When rhombohedral Fe$_{3}$Nb(PO$_{4}$)$_{6}$ [R3, #146] is calculated with r²SCAN+U, the states at the Fermi level per eV per atom of its element (Fe 3d) is 0.089, the states at the Fermi level per eV per atom of its element (Nb 4d) is 0.017, the states at the Fermi level per eV per atom of its element (P 3p) is 0.006 and the states at the Fermi level per eV per atom of its element (O 2p) is 0.35.

When tetragonal LaAl$_{4}$ [I4/mmm, #139] is calculated with r²SCAN, the states at the Fermi level per eV per atom of its element (La 5d) is 0.84, the states at the Fermi level per eV per atom of its element (La 4f) is 0.17 and the states at the Fermi level per eV per atom of its element (Al 3p) is 0.22.

When tetragonal La$_{5}$ScAg$_{4}$ [P4/mmm, #123] is calculated with r²SCAN, the states at the Fermi level per eV per atom of its element (La 5d) is 1.09, the states at the Fermi level per eV per atom of its element (La 4f) is 0.12, the states at the Fermi level per eV per atom of its element (Sc 3d) is 1.32 and the states at the Fermi level per eV per atom of its element (Ag 4d) is 0.067.

We ran r²SCAN on tetragonal Ti$_{3}$VC$_{4}$ [I4/mmm, #139] and found that its states at the Fermi level per eV per atom of its element (Ti 3d) is 0.28, its states at the Fermi level per eV per atom of its element (V 3d) is 0.82 and its states at the Fermi level per eV per atom of its element (C 2p) is 0.15.

We ran r²SCAN on Nb12Bi3Sb [Pmmm] and found that its states at the Fermi level per eV per atom of its element (Nb 4d) is 0.39, its states at the Fermi level per eV per atom of its element (Bi 6s) is 0.004, its states at the Fermi level per eV per atom of its element (Bi 6p) is 0.020, its states at the Fermi level per eV per atom of its element (Sb 5s) is 0.004 and its states at the Fermi level per eV per atom of its element (Sb 5p) is 0.022.

When orthorhombic ZrPd$_{8}$Al$_{2}$ [Immm, #71] is calculated with r²SCAN, the states at the Fermi level per eV per atom of its element (Zr 4d) is 0.59, the states at the Fermi level per eV per atom of its element (Pd 4d) is 0.18 and the states at the Fermi level per eV per atom of its element (Al 3p) is 0.36.

We ran r²SCAN on cubic Cu$_{3}$MnSe$_{4}$ [P-43m, #215] and found that its states at the Fermi level per eV per atom of its element (Cu 3d) is 0.31, its states at the Fermi level per eV per atom of its element (Mn 3d) is 0.73 and its states at the Fermi level per eV per atom of its element (Se 4p) is 0.54.

We ran r²SCAN on trigonal Mg$_{6}$RhIr$_{2}$ [P-3m1, #164] and found that its states at the Fermi level per eV per atom of its element (Rh 4d) is 0.29 and its states at the Fermi level per eV per atom of its element (Ir 5d) is 0.37.

When rhombohedral CuPt$_{3}$O$_{8}$ [R-3m, #166] is calculated with r²SCAN+U+rVV10, the states at the Fermi level per eV per atom of its element (Cu 3d) is 0.006, the states at the Fermi level per eV per atom of its element (Pt 5d) is 0.015 and the states at the Fermi level per eV per atom of its element (O 2p) is 0.008.

When tetragonal Ba$_{2}$CuAu$_{3}$Bi$_{4}$ [P-4m2, #115] is calculated with r²SCAN+rVV10, the states at the Fermi level per eV per atom of its element (Ba 5d) is 0.25, the states at the Fermi level per eV per atom of its element (Cu 3d) is 0.13, the states at the Fermi level per eV per atom of its element (Au 5d) is 0.12, the states at the Fermi level per eV per atom of its element (Bi 6s) is 0.022 and the states at the Fermi level per eV per atom of its element (Bi 6p) is 0.50.

We ran r²SCAN on LiRuO2 [Pnnm] and found that its states at the Fermi level per eV per atom of its element (Ru 4d) is 1.08 and its states at the Fermi level per eV per atom of its element (O 2p) is 0.21.

When monoclinic CaPtSi [P2$_{1}$/c, #14] is calculated with r²SCAN, the states at the Fermi level per eV per atom of its element (Ca 3d) is 0.15, the states at the Fermi level per eV per atom of its element (Pt 5d) is 0.11 and the states at the Fermi level per eV per atom of its element (Si 3p) is 0.20.

When trigonal Zr$_{2}$IrZn$_{6}$ [P-3m1, #164] is calculated with r²SCAN, the states at the Fermi level per eV per atom of its element (Zr 4d) is 0.85, the states at the Fermi level per eV per atom of its element (Ir 5d) is 0.59 and the states at the Fermi level per eV per atom of its element (Zn 3d) is 0.012.

When orthorhombic Ca$_{3}$Ga$_{2}$Ge$_{3}$ [Cmcm, #63] is calculated with r²SCAN, the states at the Fermi level per eV per atom of its element (Ca 3d) is 0.33, the states at the Fermi level per eV per atom of its element (Ga 4s) is 0.043, the states at the Fermi level per eV per atom of its element (Ga 4p) is 0.29, the states at the Fermi level per eV per atom of its element (Ge 4s) is 0.025 and the states at the Fermi level per eV per atom of its element (Ge 4p) is 0.36.

When La6P2Se3S [C2/m] is calculated with r²SCAN+rVV10, the states at the Fermi level per eV per atom of its element (La 5d) is 0.59, the states at the Fermi level per eV per atom of its element (La 4f) is 0.12, the states at the Fermi level per eV per atom of its element (P 3p) is 0.060, the states at the Fermi level per eV per atom of its element (Se 4p) is 0.061 and the states at the Fermi level per eV per atom of its element (S 3p) is 0.039.

We ran r²SCAN on monoclinic La$_{3}$Cu$_{4}$Ge$_{2}$ [C2/m, #12] and found that its states at the Fermi level per eV per atom of its element (La 5d) is 0.48, its states at the Fermi level per eV per atom of its element (La 4f) is 0.060, its states at the Fermi level per eV per atom of its element (Cu 3d) is 0.049, its states at the Fermi level per eV per atom of its element (Ge 4s) is 0.011 and its states at the Fermi level per eV per atom of its element (Ge 4p) is 0.25.